Calculated properties

With harmonic transition-state theory on optB88-vdW//rev-vdW-DF2, we obtain for the reaction Ru(tmm)(CO)3* → Ru(CO)3* + tmm* on Ru(0001) precovered with 7.5 H per nm² (1.59 nm² cell, tmm: trimethylenemethane) (remark: the same calculation in rev-vdW-DF2 missed its lab check on clean surfaces' barriers; DFT didn't follow the whole path; may be too fast, as any rise to the separated fragments isn't counted) a base-10 logarithm of the reaction probability per incident gas molecule at 300 °C, if not blocked by the layer of 0.0.
With harmonic transition-state theory on rev-vdW-DF2, we obtain for the CO2* → CO* + O* step on an Mo(110) surface pre-dosed with 7.1 CO per nm² (1.12 nm² surface supercell) (remark: this method missed its lab check on clean surfaces' barriers; any barrier to entering the layer is left out; no saddle, as the path falls straight to the products) a base-10 logarithm of the reaction probability per incident gas molecule at 300 °C, if not blocked by the layer of 0.0.